Simulation summary

Task: estimate the r2SCAN result for Al-terminated θ-CuAl2(001)/TiN(001) coincidence interface with Cu on the Al site (most stable site, 0.72 nm² per antisite atom, 1:4 coincidence of surface unit cells, 0° in-plane rotation, strain in TiN of 0.3% and 0.3%) (remark: an idealized interface, with no sites tried inside the TiN).
Answer: Hirshfeld spin moment of the Cu antisite atom 0.00 μB